DFT results

| crystal | space group | functional | calculated band gap [eV] |
|---|---|---|---|
| tetragonal KAuI4 (potassium gold iodide) | I4/mcm | r²SCAN+rVV10 | 0.40 |
| monoclinic Nb2RbRe3Te6W | Pm | DFT-HSE06 | 0.86 |
| triclinic CsPo6Sn2Tl | P1 | DFT-HSE06 | 0.82 |
| tetragonal CaRu2P2 (calcium ruthenium phosphide) | I4/mmm | r²SCAN+rVV10 | 0.00 |
| hexagonal Zr-Ti-Rh compound Zr3Ti2Rh3 | P6_3/mcm | DFT-r2SCAN | 0.00 |
| RbAlS2 | C2/c | HSEsol | 4.35 |
| KMg4P3 | R-3m | HSEsol | 1.84 |
| Ag2Mg2TeO6 | C2/m | DD-r²SCANH with spin-orbit coupling | 3.81 |